First-principles data

Within SCAN, a two-dimensional crystal of zirconium disulfide is found to have an electron affinity of 5.30 eV.
A sheet of LuTlPI (two layers, turned 180°, Tl over I) was studied in DFT-HSE06 (remark: doubtful: the run may have ended in a false, metastable or unconverged electronic or spin state), where its electron affinity equals 3.18 eV.
Within PBE+D3(BJ), a two-dimensional crystal of gallium(II) sulfide (double layer, 180° relative rotation, S facing a hollow of the other layer) is found to have an electron affinity of 3.88 eV.
Within optB86b-vdW, a two-dimensional crystal of WSeTe (untwisted bilayer, Se facing a hollow of the other layer) (remark: doubtful) is found to have an electron affinity of 3.36 eV.
Within DFT (LDA), a two-dimensional crystal of MoSeTe (remark: doubtful) is found to have an electron affinity of 4.21 eV.
A two-dimensional crystal of lead(II) bromide (bilayer, 0° twist, Br atop Pb) was studied in HSE06@PBE, where its electron affinity equals 4.01 eV.
A two-dimensional crystal of indium monosulfide (bilayer, 0° twist, S atop In) was studied in PBE+D3(BJ), where its electron affinity equals 4.68 eV.
Within HSE06@PBE, a sheet of PtS2 (two layers, parallel, S over Pt) is found to have an electron affinity of 4.51 eV.
Within HSE03, a two-dimensional crystal of GeSSe (bilayer, 0° twist, Se atop Ge) (remark: doubtful: the step to a band edge, which was taken from another method's bands, may not hold here) is found to have an electron affinity of 6.00 eV.
A two-dimensional crystal of Cd2AsI was studied in rSCAN (remark: doubtful), where its electron affinity equals 3.81 eV.
A two-dimensional crystal of thallium(I) oxide was studied in SCAN, where its electron affinity equals 3.91 eV.
A two-dimensional crystal of molybdenum diselenide was studied in HSE06@PBE, where its electron affinity equals 3.34 eV.
A two-dimensional crystal of BiSbS3 (bilayer, 0° twist, S atop S) was studied in PBE+D3(BJ) (remark: doubtful), where its electron affinity equals 5.26 eV.
Within revPBE+D3(BJ), a two-dimensional crystal of copper iodide (double layer, 180° relative rotation, I facing a hollow of the other layer) is found to have an electron affinity of 2.67 eV.
A sheet of SnS2 (two layers, turned 180°, S over Sn) was studied in PBE+D3(BJ), where its electron affinity equals 5.27 eV.
Within DFT (LDA), a sheet of GaSe (two layers, turned 180°, Se over a hollow) is found to have an electron affinity of 4.31 eV.
A two-dimensional crystal of MnBi2Te4 (bilayer, 0° twist, Te over deeper-lying Te) was studied in vdW-DF-cx, where its electron affinity equals 3.93 eV.
Within HSE06@PBE, a sheet of AsSbSe2Te (two layers, parallel, Se over As) (remark: doubtful) is found to have an electron affinity of 4.53 eV.
Within DFT (LDA), a two-dimensional crystal of MoSTe (untwisted bilayer, S facing a hollow of the other layer) (remark: doubtful) is found to have an electron affinity of 3.54 eV.
A two-dimensional crystal of indium monoselenide (double layer, 180° relative rotation, Se facing a hollow of the other layer) was studied in PBE+D3(BJ), where its electron affinity equals 4.60 eV.
Within RPBE+D3, a two-dimensional crystal of bismuth telluride (2L, θ = 180°, Te atop Te) is found to have an electron affinity of 4.17 eV.
Within PBE+D3(BJ), a two-dimensional crystal of SnSSe (remark: doubtful) is found to have an electron affinity of 5.36 eV.
Within DFT-HSE06, a two-dimensional crystal of GeBrI (double layer, interlayer rotation 180°, I at the Br top site) (remark: doubtful) is found to have an electron affinity of 4.24 eV.
A sheet of InGaSSe was studied in PBE+D3(BJ) (remark: doubtful), where its electron affinity equals 4.01 eV.